LaYO3 (P3m1), (11-20) surface, 7.6 Å film by GGA-PBE => ionization energy 4.16 eV